DFT results

An O atom (bonded to 2 Ga and 2 Zn at 1.82 to 2.31 Å) in a-In–Ga–Zn–O with cation ratio In:Ga:Zn = 1:4:1 (defect-free, melt-quenched sample 3) was studied in LAK on r2SCAN geometries (remark: such values missed their lab check; a learned potential made the glass; the sign means little, as η is near 1), where its quadrupole coupling C_Q of ¹⁷O equals -4.14 MHz. An O atom (bonded to 1 In and 3 Zn; to 2 In and 2 Zn without the defect; 2.68 Å from the defect) at an O vacancy (charge +2; the missing O was bonded to 4 Zn; nearest metals Zn at 1.5 Å, Zn at 1.9 Å, Zn at 2.8 Å, Zn at 2.9 Å and Zn at 3.0 Å) in amorphous In-Zn-O with In:Zn = 1:3 was studied in LAK on r2SCAN geometries (remark: such values missed their lab check; a learned potential made the glass; includes a lasting rearrangement of the glass), where its quadrupole coupling C_Q of ¹⁷O equals -2.91 MHz. An O atom (bonded to 2 In and 1 Zn at 1.91 to 2.07 Å) in a-In–Ga–Zn–O with cation ratio In:Ga:Zn = 1:2:1 (defect-free, melt-quenched sample 6) was studied in r2SCAN with semicore states (remark: such values missed their lab check; a learned potential made the glass), where its quadrupole coupling C_Q of ¹⁷O equals 4.13 MHz. An O atom (bonded to 2 Ga and 1 Zn; 3.34 Å from the defect) at interstitial H (charge -1; as a hydroxyl; nearest metals Ga at 2.4 Å, Ga at 2.6 Å, Zn at 2.6 Å, Ga at 2.7 Å and Zn at 2.9 Å) in amorphous Ga-Zn oxide (Ga:Zn = 5:1) was studied in DFT (r2SCAN) (remark: such values missed their lab check; a learned potential made the glass; metals trap two of the electrons; includes a lasting rearrangement of the glass), where its quadrupole coupling C_Q of ¹⁷O equals 5.60 MHz and its field-gradient asymmetry η equals 0.44. Within DFT (r2SCAN), an O atom (neighbours In at 2.09 Å (which has 5 O), In at 2.10 Å (5 O), In at 2.14 Å (6 O); 2.57 Å from the defect) at interstitial H (charge -1; as H on metal; nearest metals In at 1.8 Å, In at 2.2 Å, Ga at 3.0 Å, Zn at 3.6 Å and In at 3.7 Å) in amorphous In-Ga-Zn oxide (In:Ga:Zn = 3:2:1) (remark: such values missed their lab check; a learned potential made the glass; usually not the lowest form at this charge; includes a lasting rearrangement of the glass; the sign means little, as η is near 1) is found to have a quadrupole coupling C_Q of ¹⁷O of 4.22 MHz and a field-gradient asymmetry η of 0.98. Within r2SCAN with semicore states, an O atom (bonded to 3 In, 1 Ga and 1 Zn at 1.90 to 2.60 Å) in a-In–Ga–Zn–O with cation ratio In:Ga:Zn = 2:1:1 (defect-free, melt-quenched sample 8) (remark: such values missed their lab check; a learned potential made the glass; the sign means little, as η is near 1) is found to have a quadrupole coupling C_Q of ¹⁷O of 1.58 MHz. An O atom (bonded to 3 In and 1 Zn at 2.03 to 2.38 Å) in amorphous In-Zn-O with In:Zn = 2:1 (defect-free, melt-quenched sample 3) was studied in r2SCAN with semicore states (remark: such values missed their lab check; a learned potential made the glass), where its quadrupole coupling C_Q of ¹⁷O equals 2.28 MHz. Within LAK on r2SCAN geometries, an O atom (bonded to 2 Ga and 1 Zn; 3.32 Å from the defect) at an O vacancy holding two H (charge +2; as one H on metal and a hydroxyl; the missing O was bonded to 2 Ga and 2 Zn; nearest metals Ga at 1.7 Å, Ga at 2.3 Å, Zn at 2.4 Å, Zn at 2.5 Å and Ga at 3.5 Å) in amorphous Ga-Zn-O with Ga:Zn = 2:1 (remark: such values missed their lab check; a learned potential made the glass) is found to have a quadrupole coupling C_Q of ¹⁷O of 5.38 MHz. An O atom (bonded to 3 Ga; 2.90 Å from the defect) at an O vacancy (charge 0; the missing O was bonded to 3 Ga; nearest metals Ga at 1.4 Å, Ga at 1.7 Å, Ga at 2.3 Å, Ga at 3.3 Å and Ga at 3.4 Å) in Ga$_{2}$O$_{3}$ in the amorphous state was studied in LAK on r2SCAN geometries (remark: such values missed their lab check; a learned potential made the glass; includes a lasting rearrangement of the glass), where its quadrupole coupling C_Q of ¹⁷O equals 5.60 MHz. An O atom (bonded to 1 Ga and 2 Zn; 3.97 Å from the defect) at interstitial H (charge +1; as a hydroxyl; nearest metals Zn at 2.4 Å, Ga at 2.4 Å, Zn at 2.4 Å, Ga at 2.6 Å and Zn at 3.0 Å) in amorphous Ga-Zn oxide (Ga:Zn = 1:1) was studied in LAK on r2SCAN geometries (remark: such values missed their lab check; a learned potential made the glass), where its quadrupole coupling C_Q of ¹⁷O equals 4.67 MHz. Within HSE06 on r2SCAN geometries, an O atom (neighbours Ga at 1.82 Å (which has 4 O), Ga at 2.07 Å (4 O), In at 2.12 Å (6 O); 3.53 Å from the defect) at an O vacancy holding one H (charge -1; as H on metal; the missing O was bonded to 1 In, 1 Ga and 2 Zn; nearest metals Zn at 1.3 Å, Ga at 1.9 Å, Zn at 1.9 Å, In at 2.6 Å and Ga at 3.2 Å) in amorphous InGaZnO$_{4}$ generated with a cooling rate of 3 K/ps (remark: such values missed their lab check; a learned potential made the glass; it may ionize in a larger cell; metals trap two of the electrons, and in HSE06 such forms are almost never as stable as charge +1) is found to have a quadrupole coupling C_Q of ¹⁷O of 1.92 MHz and a field-gradient asymmetry η of 0.22. Within r2SCAN with semicore states, an O atom (bonded to 1 In and 3 Zn at 2.04 to 2.14 Å) in amorphous In-Zn-O with In:Zn = 1:1 (defect-free, melt-quenched sample 6) (remark: such values missed their lab check; a learned potential made the glass) is found to have a quadrupole coupling C_Q of ¹⁷O of -2.52 MHz. Within DFT (r2SCAN), an O atom (bonded to 2 In and 1 Ga; 2.77 Å from the defect) at an O vacancy holding one H (charge +1; as H on metal; the missing O was bonded to 2 In, 1 Ga and 1 Zn; nearest metals Ga at 2.1 Å, In at 2.2 Å, Zn at 2.3 Å, In at 2.9 Å and Ga at 3.5 Å) in amorphous In-Ga-Zn oxide (In:Ga:Zn = 2:3:1) (remark: such values missed their lab check; a learned potential made the glass) is found to have a quadrupole coupling C_Q of ¹⁷O of 5.34 MHz and a field-gradient asymmetry η of 0.71. Within DFT (r2SCAN), an O atom (bonded to 2 In and 1 Ga; 3.49 Å from the defect) at an O vacancy (charge +2; the missing O was bonded to 2 In and 1 Zn; nearest metals In at 2.3 Å, Zn at 2.6 Å, Zn at 2.8 Å, In at 2.9 Å and Zn at 3.2 Å) in a-In–Ga–Zn–O with cation ratio In:Ga:Zn = 2:1:2 (remark: such values missed their lab check; a learned potential made the glass) is found to have a quadrupole coupling C_Q of ¹⁷O of 5.49 MHz and a field-gradient asymmetry η of 0.47. Within LAK on r2SCAN geometries, an O atom (bonded to 3 In and 1 Ga at 2.06 to 2.32 Å) in a-In–Ga–Zn–O with cation ratio In:Ga:Zn = 3:1:1 (defect-free, melt-quenched sample 5) (remark: such values missed their lab check; a learned potential made the glass) is found to have a quadrupole coupling C_Q of ¹⁷O of -1.39 MHz. Within HSE06 on r2SCAN geometries, an O atom (bonded to 1 In and 3 Zn; 3.20 Å from the defect) at an O vacancy holding two H (charge 0; as two H on metals; the missing O was bonded to 2 In and 2 Zn; nearest metals Zn at 1.9 Å, In at 2.2 Å, In at 2.5 Å, Zn at 2.7 Å and Zn at 3.6 Å) in amorphous In-Zn oxide (In:Zn = 1:5) (remark: such values missed their lab check; a learned potential made the glass; the sign means little, as η is near 1) is found to have a quadrupole coupling C_Q of ¹⁷O of -1.75 MHz. Within LAK on r2SCAN geometries, an O atom (bonded to 4 In; 2.75 Å from the defect) at an O vacancy with one H 3.3 Å away (charge -1; as H on metal; the missing O was bonded to 3 In and 1 Zn; the metals nearest to the vacant site are In at 1.7 Å, In at 2.1 Å, In at 2.5 Å, In at 2.7 Å and Zn at 3.7 Å) in a-In–Ga–Zn–O with cation ratio In:Ga:Zn = 3:1:2 (remark: such values missed their lab check; a learned potential made the glass; it may ionize in a larger cell; metals trap two of the electrons, and in HSE06 such forms are almost never as stable as charge +1) is found to have a quadrupole coupling C_Q of ¹⁷O of 2.55 MHz. Within LAK on r2SCAN geometries, an O atom (bonded to 1 Ga and 3 Zn at 1.92 to 2.01 Å) in amorphous Ga-Zn-O with Ga:Zn = 1:2 (defect-free, melt-quenched sample 7) (remark: such values missed their lab check; a learned potential made the glass) is found to have a quadrupole coupling C_Q of ¹⁷O of 1.91 MHz. Within DFT (r2SCAN), an O atom (bonded to 1 In and 3 Zn; 3.38 Å from the defect) at an O vacancy holding one H (charge -1; as H on metal; the missing O was bonded to 2 In and 2 Zn; nearest metals Zn at 1.7 Å, In at 1.8 Å, Zn at 2.0 Å, In at 2.4 Å and In at 3.5 Å) in a-In–Ga–Zn–O with cation ratio In:Ga:Zn = 2:1:3 (remark: such values missed their lab check; a learned potential made the glass; it may ionize in a larger cell; metals trap two of the electrons, and in HSE06 such forms are almost never as stable as charge +1; the sign means little, as η is near 1) is found to have a quadrupole coupling C_Q of ¹⁷O of -2.73 MHz and a field-gradient asymmetry η of 0.98. An O atom (bonded to 1 In and 2 Ga at 1.82 to 2.11 Å) in amorphous In-Ga-O with In:Ga = 1:5 (defect-free, melt-quenched sample 7) was studied in LAK on r2SCAN geometries (remark: such values missed their lab check; a learned potential made the glass), where its quadrupole coupling C_Q of ¹⁷O equals 5.65 MHz. An O atom (neighbours Ga at 1.88 Å (which has 3 O), Ga at 1.88 Å (4 O), Ga at 1.92 Å (4 O); 2.52 Å from the defect) at an O vacancy holding one H (charge -1; as H on metal; the missing O was bonded to 3 Ga; nearest metals Ga at 1.6 Å, Ga at 2.1 Å, Ga at 2.9 Å, In at 3.1 Å and In at 3.4 Å) in amorphous In-Ga-O with In:Ga = 1:2 was studied in DFT (r2SCAN) (remark: such values missed their lab check; a learned potential made the glass; metals trap two of the electrons, and in HSE06 such forms are almost never as stable as charge +1; includes a lasting rearrangement of the glass), where its quadrupole coupling C_Q of ¹⁷O equals 5.86 MHz and its field-gradient asymmetry η equals 0.10. Within DFT (r2SCAN), an O atom (bonded to 2 Ga and 1 Zn; 3.89 Å from the defect) at interstitial H (charge -1; as H on metal; nearest metals Ga at 1.6 Å, Zn at 2.3 Å, Zn at 2.4 Å, Ga at 2.7 Å and Zn at 3.1 Å) in a-In–Ga–Zn–O with cation ratio In:Ga:Zn = 1:3:2 (remark: such values missed their lab check; a learned potential made the glass; usually not the lowest form at this charge) is found to have a quadrupole coupling C_Q of ¹⁷O of 4.61 MHz and a field-gradient asymmetry η of 0.42. Within DFT (r2SCAN), an O atom (bonded to 1 In and 3 Zn; 2.73 Å from the defect) at an O vacancy holding one H (charge +1; as H on metal; the missing O was bonded to 1 In and 3 Zn; nearest metals Zn at 1.7 Å, Zn at 2.0 Å, Zn at 2.3 Å, In at 2.8 Å and In at 3.1 Å) in amorphous In-Zn oxide (In:Zn = 1:2) (remark: such values missed their lab check; a learned potential made the glass; includes a lasting rearrangement of the glass; the sign means little, as η is near 1) is found to have a quadrupole coupling C_Q of ¹⁷O of -2.37 MHz and a field-gradient asymmetry η of 0.91. Within DFT (r2SCAN), an O atom (bonded to 3 In; 3.04 Å from the defect) at an O vacancy with one H 4.0 Å away (charge -1; as H on metal; the missing O was bonded to 4 In; the metals nearest to the vacant site are In at 1.7 Å, In at 1.9 Å, In at 2.0 Å, Zn at 3.7 Å and Ga at 3.8 Å) in amorphous In-Ga-Zn oxide (In:Ga:Zn = 4:1:1) (remark: such values missed their lab check; a learned potential made the glass; metals trap two of the electrons, and in HSE06 such forms are almost never as stable as charge +1) is found to have a quadrupole coupling C_Q of ¹⁷O of 5.64 MHz and a field-gradient asymmetry η of 0.23. An O atom (bonded to 2 Ga and 1 Zn at 1.86 to 2.06 Å) in amorphous Ga-Zn-O with Ga:Zn = 1:5 (defect-free, melt-quenched sample 4) was studied in r2SCAN with semicore states (remark: such values missed their lab check; a learned potential made the glass), where its quadrupole coupling C_Q of ¹⁷O equals 4.45 MHz. Within LAK on r2SCAN geometries, an O atom (bonded to 3 In and 1 Zn; 3.67 Å from the defect) at an O vacancy (charge +2; the missing O was bonded to 3 In and 1 Ga; nearest metals In at 2.4 Å, In at 2.5 Å, Ga at 2.6 Å, In at 2.8 Å and Zn at 3.4 Å) in a-In–Ga–Zn–O with cation ratio In:Ga:Zn = 5:1:6 (remark: such values missed their lab check; a learned potential made the glass) is found to have a quadrupole coupling C_Q of ¹⁷O of -2.14 MHz. Within HSE06 on r2SCAN geometries, an O atom (bonded to 1 Ga and 3 Zn; 2.99 Å from the defect) at an O vacancy holding two H (charge +2; as one H on metal and a hydroxyl; the missing O was bonded to 2 In and 2 Zn; nearest metals Zn at 1.9 Å, In at 2.2 Å, In at 2.5 Å, Zn at 2.6 Å and Ga at 3.3 Å) in a-In–Ga–Zn–O with cation ratio In:Ga:Zn = 1:1:2 (remark: such values missed their lab check; a learned potential made the glass) is found to have a quadrupole coupling C_Q of ¹⁷O of 4.26 MHz. An O atom (bonded to 4 In; 2.41 Å from the defect) at interstitial H (charge +1; as a hydroxyl; nearest metals In at 2.4 Å, In at 2.4 Å, In at 2.7 Å, Ga at 2.7 Å and Ga at 2.9 Å) in amorphous In-Ga-O with In:Ga = 2:1 was studied in DFT (r2SCAN) (remark: such values missed their lab check; a learned potential made the glass), where its quadrupole coupling C_Q of ¹⁷O equals 2.06 MHz and its field-gradient asymmetry η equals 0.25. Within LAK on r2SCAN geometries, an O atom (bonded to 2 In and 1 Zn at 1.92 to 2.20 Å) in amorphous In-Zn-O with In:Zn = 5:1 (defect-free, melt-quenched sample 3) (remark: such values missed their lab check; a learned potential made the glass) is found to have a quadrupole coupling C_Q of ¹⁷O of 2.59 MHz. An O atom (bonded to 4 Zn; 3.96 Å from the defect) at interstitial H (charge -1; as H on metal; nearest metals Zn at 1.7 Å, Ga at 1.9 Å, Zn at 2.1 Å, Ga at 2.4 Å and Zn at 2.9 Å) in a-In–Ga–Zn–O with cation ratio In:Ga:Zn = 1:3:6 was studied in DFT (r2SCAN) (remark: such values missed their lab check; a learned potential made the glass; usually not the lowest form at this charge), where its quadrupole coupling C_Q of ¹⁷O equals 1.33 MHz and its field-gradient asymmetry η equals 0.34. Within DFT (r2SCAN), an O atom (neighbours Ga at 1.89 Å (which has 4 O), Ga at 1.93 Å (4 O), Ga at 1.94 Å (4 O); 2.34 Å from the defect) at an O vacancy (charge 0; the missing O was bonded to 2 In and 2 Ga; nearest metals In at 2.0 Å, Ga at 2.0 Å, Ga at 2.4 Å, In at 2.9 Å and In at 3.4 Å) in amorphous In-Ga oxide (In:Ga = 1:1) (remark: such values missed their lab check; a learned potential made the glass) is found to have a quadrupole coupling C_Q of ¹⁷O of 6.68 MHz and a field-gradient asymmetry η of 0.28. Within LAK on r2SCAN geometries, an O atom (bonded to 2 In and 1 Ga; 3.07 Å from the defect) at interstitial H (charge -1; as H on metal; nearest metals In at 1.9 Å, In at 2.0 Å, Ga at 2.7 Å, In at 3.2 Å and In at 3.2 Å) in amorphous In-Ga-O with In:Ga = 3:1 (remark: such values missed their lab check; a learned potential made the glass; usually not the lowest form at this charge; includes a lasting rearrangement of the glass) is found to have a quadrupole coupling C_Q of ¹⁷O of 5.39 MHz.